formula	case	functional	remark	areal density of Sc(film)–Mo(electrode) contacts [per nm²]	minimum d(Sc–Mo) across the interface (film Sc, electrode Mo) [Å]	average contact length d$_{avg}$ from scandium in the film to molybdenum in the electrode [Å]
MoN(0001)/w-Al$_{0.86}$Sc$_{0.14}$N(0001)/MoN(0001) junction in short circuit with Mo termination of both electrodes	8 cation planes thick, ordered alloy with zigzag chains of the rarer cation, NiAs-type MoN strained to fit the film, abrupt single-domain model, at the interface that the polarization points away from	r2SCAN+rVV10	not checked against measurements	6.6	2.92	3.18